{"compound": "geminal-silanol-terminated α-quartz SiO2(0001) (9.7 OH nm⁻²)", "system": "etch step (*O)SiF3 + ClF3(g) → *OClF2 + SiF4(g) (ClF3 breaking the last Si-O back bond; once the site has reacted with 1 HF), 1.44 nm² slab model", "method": "HSE06-D3(BJ)//r2SCAN+rVV10 with a ωB97M-V cluster correction", "remark": "r2SCAN+rVV10 missed its lab check on barriers; a lower path may exist", "energy barrier from the adsorbed reactants to the transition state [eV]": 1.41, "barrier height relative to the separated reactants [eV]": 1.10, "E(TS) − E(adsorbed products) [eV]": 1.09}
{"compound": "Aurivillius-phase SrBi2Ta2O9", "space_group": "Cmc21", "system": "Cr on Ta's site", "method": "r2SCAN with HSE06 band edges", "remark": "a further charge may be stable; this method missed its lab check", "most positive stable charge [e]": 1, "lower limit of the stable charge states [e]": -2}
{"compound": "zircon-type HfSiO4", "system": "Sc replacing Hf, charge state +1, total spin 1, approximate point group C1", "method": "DFT-HSE06", "remark": "a lower, rearranged state exists", "total spin-up minus spin-down population of the Hf atoms [electrons]": -0.03, "total spin-up minus spin-down population of the O atoms [electrons]": 2.06, "total spin-up minus spin-down population of the Sc atoms [electrons]": -0.01, "total spin-up minus spin-down population of the Si atoms [electrons]": -0.03}
{"compound": "interstitial Ga near the interface of amorphous SiO2 on amorphous InGaZnO4 (model 2)", "system": "2.3 Å into the amorphous SiO2 from interface 2, bonded to 5 O at charge +3, bonded to 1 O at charge +1", "method": "DFT-HSE06", "remark": "one site in one model; a metastable level; its depth differs with its charge; this method missed its lab check; includes rebonding", "mass-weighted displacement ΔQ between charge states +2 and +1 [amu^½ Å]": 22.6}
{"compound": "Si3Ge (P-4m2) with Be on 6.25% of the Ge sites (7.5×10²⁰ cm⁻³)", "system": "ordered alloy, periodic array of neutral dopants, at the undoped r2SCAN lattice, no spin-orbit coupling", "method": "HSE06 on r2SCAN geometries", "remark": "this method missed its lab check", "calculated bandgap shift upon doping, measured between the host-like band edges [eV]": -0.125}
{"compound": "diamond-cubic Ge", "space_group": "No. 227", "system": "H at an interstitial site complexed with an In substitutional, at the measured lattice, charge 0, atom: Ge with 3 Ge at 2.42 to 2.44 Å and 1 In at 2.52 Å, 2.5 Å from the defect", "method": "HSE06 ΔSCF on r2SCAN geometries", "remark": "such values missed their lab check; one k-point can split like atoms by about 0.3 eV", "binding-energy shift of the Ge 2p photoemission peak from its position in the defect-free material [eV]": -0.33}
{"compound": "ordered Hf0.5Zr0.5O2", "space_group": "No. 7", "system": "H at an interstitial site complexed with La replacing Zr, polar orthorhombic phase, Hf and Zr in alternate (001) planes, charge -1, spin 1/2, about C1 symmetry, nucleus: Hf with 7 O at 2.06 to 2.23 Å, 3.37 Å from the atom with the most spin", "method": "r2SCAN on HSE06 geometries", "remark": "hardly checked against measurements for such a metal; this charge is never the stable one; the isotropic part lacks core polarization", "¹⁷⁷Hf isotropic hyperfine parameter a_iso [MHz]": 18.5, "axial part (A∥ − A_iso)/2 of the ¹⁷⁷Hf hyperfine tensor [MHz]": -0.84}
{"compound": "hydroxylated wurtzite ZnO(10-10) with 3.0 on-top OH, 3.0 μ-OH and 3.0 H2O per square nanometre", "system": "C atom (in C8H25HfN4; bonded to 3 H and N; one of 8 alike) of reacted Hf(NMe2)4 (turned into C8H25HfN4 (with H from the slab, on O)), θ = 0.75 nm⁻²", "method": "r2SCAN ΔSCF on r2SCAN+rVV10 geometries", "remark": "its lab check passed, but had no case like this; other products may be lower", "C 1s core-level binding energy (CLBE, from the surface's pre-adsorption vacuum level, aligned to one measured peak) [eV]": 290.34}
{"compound": "unmodified copper (110)", "system": "ordered monolayer of the phosphonic acid C10H6F17O3P (R-PO(OH)2 → RPO3H* + ½ H2, R = 1H,1H,2H,2H-perfluorodecyl), molecules packed at 2.79 per nm², 1 to a cell", "method": "r2SCAN+rVV10 on rev-vdW-DF2 geometries", "remark": "not checked against measurements", "work function of the bare surface [eV]": 4.55}
{"compound": "Be and Ti co-doped wurtzite AlN (4.17% and 4.17% of cation sites, respectively)", "system": "zero stress, single Al44Be2Ti2N48 SQS, lowest-energy unconstrained switching path found, 48 f.u. reversed", "method": "DFT (LDA)", "remark": "not checked against measurements", "ferroelectric switching energy barrier [meV per formula unit]": 84.5}
{"compound": "zinc-blende InP", "system": "Ge replacing In, net charge +1 e", "method": "HSE06 (partly with r2SCAN force constants) + T-matrix", "remark": "not checked against measurements; the defect's scattering is probably a little low; a charged defect's resonance can depend on the cell's size", "ν_res, lowest resonant scattering frequency of phonons, sharp or broad, from phase shifts [THz]": 3.0}
{"compound": "TiB2", "space_group": "No. 191", "system": "N at an interstitial site, another low-energy configuration, N with 2 neighboring B, 1.10 Å from the closest B site of the perfect crystal", "method": "DFT-r2SCAN", "ħω_min of the three N normal modes (frozen host) [meV]": 68, "N LVM energy (middle of 3 modes, fixed host) [meV]": 102, "energy of the highest of the three local vibrational modes of N in a frozen host lattice [meV]": 108}
{"compound": "Si atom inserted into amorphous W2C", "system": "relaxed from the largest voids, site-averaged", "method": "DFT-r2SCAN", "remark": "this method missed its lab check; a learned potential made the glass; an estimate, as the glass settled further at some sites; the glass settled further at some sites; other atoms move most in some hops; single hops understate the barrier to diffusion", "E_sol at the TS of the minimum-barrier hop (vs. bulk Si) [eV]": 2.29}
{"compound": "(0001)-oriented α-Al2O3 with a hydroxylated surface, 15.3 bridge-bonded OH per nm²", "system": "reaction O-H* + (O)2AlMe* → (O)3Al* + CH4 (later ligand exchange; following O-H* + AlMe3 → O-AlMe2* + CH4 and then O-H* + O-AlMe2* → (O)2AlMe* + CH4; the grafted Al is bonded to two O and one OH of the surface), lateral cell area of 1.37 nm²", "method": "rev-vdW-DF2//r2SCAN+rVV10", "remark": "r2SCAN+rVV10 missed its lab check on barriers", "forward activation energy [eV]": 1.02, "reverse activation barrier measured from the adsorbed final state [eV]": 1.09}
{"compound": "beta-Si3N4", "system": "P replacing Si complexed with P replacing Si, total spin moment of 1 μB in the -1 charge state and 0 μB in the -2 charge state", "method": "DFT-r2SCAN", "remark": "it has rearranged away from the named sites; one charge is never the lowest (negative U); this method missed its lab check", "(-2/-1) thermodynamic transition level above the valence band edge [eV]": 3.68, "(-2/-1) thermodynamic transition level below the conduction band edge [eV]": 1.31}
{"compound": "AlN", "space_group": "No. 186", "system": "cleavage along a (10-10) plane doped with Ca at Al sites, wurtzite-type, Ca sheet concentration 1.62 nm⁻², i.e. 1 per 4 (1×1) cells of the plane, no net charge, original interplanar gap of 1.79 Å at the cut, each half ending in Al and N, Ca at the surface following cleavage and relaxation", "method": "DFT-r2SCAN", "remark": "may depend on the slab's thickness; on a k-mesh that may miss the band edges", "calculated band gap E_g of the slab (surface states included) [eV]": 1.43}
{"compound": "Cl/Ta(110) with 3.3 Cl atoms nm⁻² adsorbed on the originally clean surface", "system": "reaction Cl(g) → Cl(surface), A = 0.92 nm² per surface cell", "method": "RPBE//r2SCAN+rVV10", "remark": "r2SCAN+rVV10 missed its lab check", "integral reaction energy at this coverage, averaged from zero coverage [eV]": -4.26}
{"compound": "gaseous ZnH(OiPr)", "system": "name: hydrido(isopropoxo)zinc", "method": "binary-encounter-Bethe (BEB) theory on G0W0 levels//ωB97X-D3(BJ)", "remark": "not checked against measurements", "10 eV total electron ionisation (EI) cross-section [Å²]": 0.0230, "12 eV total electron ionisation (EI) cross-section [Å²]": 0.383, "15 eV total electron ionisation (EI) cross-section [Å²]": 1.64, "20 eV total electron ionisation (EI) cross-section [Å²]": 4.48, "30 eV total electron ionisation (EI) cross-section [Å²]": 8.74, "50 eV total electron ionisation (EI) cross-section [Å²]": 12.5}
{"compound": "β-Ga2O3", "space_group": "No. 12", "system": "Re replacing Ga, charge +2, spin 1, on the Ga site with 6 O at a mean 2.00 Å, about C1 symmetry, nucleus: Ga with 4 O at 1.81 to 1.90 Å, 3.42 Å from the atom with the most spin", "method": "PBEsol on HSE06 geometries", "⁶⁹Ga quadrupolar coupling constant C_Q [MHz]": 29.7, "Voronoi spin population of the atom [electrons]": 0.007}
{"compound": "monoclinic HfO2", "space_group": "P21/c", "system": "Al on Hf's site next to interstitial Cu, charge +1, spin 1/2, about C1 symmetry, nucleus: Hf with 7 O at 2.04 to 2.22 Å, 3.88 Å from the atom with the most spin", "method": "r2SCAN on HSE06 geometries", "Voronoi spin population of the atom [electrons]": 0.003}
{"compound": "Rh", "space_group": "No. 225", "system": "surface step with line direction [1-12] on the (110) plane, no reconstruction, monolayer-high, from the (7 5 -1) vicinal surface with 6.5 Å wide terraces", "method": "RPBE on rescaled PBEsol geometries", "remark": "rough, as it depends on the slab's thickness; such dipoles came out smaller than the few measured ones", "step dipole moment per repeat unit (positive when it reduces the work function) [D]": -0.026}
{"compound": "Ag(111) (clean surface)", "system": "surface Ag atom (bonded to 9 Ag, and to Cl and Mo of the adsorbate; level with the adsorbate-free surface's top heavy atom) beside the adsorbed product of the step MoCl5 → MoCl4* + Cl*, θ = 0.87 nm⁻²", "method": "r2SCAN ΔSCF on r2SCAN+rVV10 geometries", "remark": "its lab check passed, but had no case like this; may be in another magnetic state; the product may have lower forms", "initial-state contribution to the substrate-referenced silver 3d5/2 binding-energy shift [eV]": -0.23}
{"compound": "amorphous SiO2 with one OH group to six Si (modelled as Si36O75H6)", "system": "reaction Si-OH + H2S → Si-SH + H2O of one molecule with one Si-OH bond, at one 1.61 Å bond picked for a low transition state, with the attacked Si bonded to 4 O, and the leaving O to 1 H and 1 Si at an angle of 125° to the bond, before the molecule comes", "method": "r2SCAN+rVV10", "remark": "the glass is a bond-switching model", "Bader charge on the attacked Si atom [e]": 3.27, "atoms-in-molecules (AIM) net charge of the leaving oxygen [e]": -1.47}
{"compound": "interstitial oxygen near the SiO2/Si(111) heterointerface", "system": "0.6 Å into the Si from interface 1, bonded to 2 Si at charge 0, bonded to 2 Si at charge -2", "method": "HISS", "remark": "one site in one model; its rebonding leaves an atom further out short of a bond; its depth differs with its charge; the same calculation in HSE06 missed its lab check", "effective correlation energy U_eff at charge state -1 [eV]": -2.60}
{"compound": "reaction Sc(Me-amd)Cp2(g) + Al(N(CH3)2)3(g) → ScAl(s) + 15/2 C2H2(g) + 5 HCN(g) + 17/2 H2(g)", "system": "Me-amd: N,N'-dimethylacetamidinate", "method": "optB88-vdW//rev-vdW-DF2", "remark": "this method missed its lab check, putting depositions too far uphill", "reaction energy (electronic) [eV]": 30.96, "ΔG_rxn (200 °C, each gas at 1 bar) [eV]": 14.78, "ΔG_rxn (300 °C, each gas at 1 bar) [eV]": 12.00, "ΔG_rxn (400 °C, each gas at 1 bar) [eV]": 9.19}
{"compound": "a-InGaO (In:Ga = 2:1)", "system": "metal with a share of the trapped electrons at interstitial H (charge -1; with two electrons trapped on metals)", "method": "r2SCAN ΔSCF", "remark": "not checked against measurements; a learned potential made the glass; without the cell's charged background, about 0.2 eV higher per unit of positive charge; some sites may ionize in a larger cell; some sites aren't minima in HSE06; some sites include a lasting rearrangement of the glass; most sites are probably less stable than at charge +1", "avg. ΔBE(In 3d) (48 In sites, vs. mean In BE of the defect-free film) [eV]": -0.43, "In 3d binding energy minus its mean value in the defect-free film (minimum over 48 In sites) [eV]": -1.19, "In 3d core-level binding energy shift relative to the In average in the defect-free film (maximum over 48 sites where the atom is In) [eV]": 0.11, "avg. ΔBE(In 3d) (8 sites bonded to 3 O, vs. mean In BE of the defect-free film) [eV]": -0.54, "avg. ΔBE(In 3d) (27 sites bonded to 4 O, vs. mean In BE of the defect-free film) [eV]": -0.41, "avg. ΔBE(In 3d) (12 sites bonded to 5 O, vs. mean In BE of the defect-free film) [eV]": -0.37}
{"compound": "HfN(110)/wz-AlN(0001)/HfN(110) stack in short circuit", "system": "single-domain film of 8 cation layers, sharp interfaces, rocksalt HfN electrodes strained to the film lattice", "method": "LDA on r2SCAN+rVV10 geometries", "remark": "the same calculation in r2SCAN+rVV10 missed its lab check; includes any change in the interface's bonding", "n-type Schottky barrier for P away from the electrode relative to P toward it [eV]": 1.02}
{"compound": "a-InZnO (In:Zn = 2:1)", "system": "In atom (bonded to 4 O at 2.04 to 2.09 Å), pristine structure from quench run 7", "method": "LAK on r2SCAN geometries", "remark": "such values missed their lab check, which had only other elements; a learned potential made the glass", "¹¹⁵In NQCC (C_Q) [MHz]": 115}
{"compound": "CO2 on pristine rutile-type SnO2(110)", "system": "adsorbed as the whole molecule, 0.78 per square nanometre", "method": "ωB97M-V//r2SCAN+rVV10", "remark": "depends on the slab's thickness", "electronic adsorption energy ΔE_ads, exothermic negative [eV]": -0.83}
{"compound": "gaseous SiF2", "system": "name: silicon difluoride", "method": "G0W0@ωB97X-D3(BJ)//ωB97X-D3(BJ)", "E_B of occupied level 1 (numbered from the HOMO, degenerate levels grouped) [eV]": 11.2, "E_B of occupied level 2 (numbered from the HOMO, degenerate levels grouped) [eV]": 15.5, "E_B of occupied level 3 (numbered from the HOMO, degenerate levels grouped) [eV]": 15.9, "E_B of occupied level 4 (numbered from the HOMO, degenerate levels grouped) [eV]": 16.8, "E_B of occupied level 5 (numbered from the HOMO, degenerate levels grouped) [eV]": 17.7, "E_B of occupied level 6 (numbered from the HOMO, degenerate levels grouped) [eV]": 19.6}
{"compound": "gaseous NOI", "system": "name: iodooxonitrogen", "method": "binary-encounter-Bethe (BEB) theory on G0W0 levels//ωB97X-D3(BJ)", "remark": "not checked against measurements", "70 eV total electron ionisation (EI) cross-section [Å²]": 8.58, "100 eV total electron ionisation (EI) cross-section [Å²]": 8.17, "200 eV total electron ionisation (EI) cross-section [Å²]": 6.33, "500 eV total electron ionisation (EI) cross-section [Å²]": 3.67, "1000 eV total electron ionisation (EI) cross-section [Å²]": 2.22}
{"compound": "a-InGaO (In:Ga = 1:5)", "system": "O atom (neighbours Ga at 1.86 Å (which has 5 O), Ga at 1.89 Å (3 O), In at 2.11 Å (5 O); 2.44 Å from the defect) at an O vacancy (charge 0; the missing O was bonded to 3 Ga; nearest metals Ga at 1.4 Å, Ga at 1.6 Å, Ga at 2.8 Å, Ga at 3.2 Å and Ga at 3.4 Å), broadening = 1 eV, energy calibrated to expt. ZnO peak", "method": "r2SCAN with a full core hole", "remark": "not checked against measurements; a learned potential made the glass", "O K-edge absorption intensity at the top of peak 1 of 2 (as a cross section) [Mb]": 1.14, "O K-edge XANES peak height (absolute cross section, 2nd of 2 peaks) [Mb]": 0.70}